Calculated properties

| Compound | System | Functional | Remark | net growth per cycle of silicon at a deposition temperature of 100 °C [atoms/nm²] | net growth per cycle of titanium at a deposition temperature of 100 °C [atoms/nm²] |
|---|---|---|---|---|---|
| thermal ALD of TiSi2 on Si/Ti-terminated C54-TiSi2(131) (axes a < b < c) from Ti(N(CH3)2)2Cl2, then Si2H6 | doses: 10 Pa for 2 s then 100 Pa for 10 s, with 5 s purges | a mean-field microkinetic model on rev-vdW-DF2 (worse than guessing on published processes) | this model missed its lab check; growth from the precursor alone may be false; the model has no sink for the precursor's carbon, so any that stays limits growth; saturation is unsure, as dense layers rebuild the surface; no growth of TiSi2, with solid SiC favoured; that may be false, as this functional puts deposition too far uphill | 0.00 | 0.00 |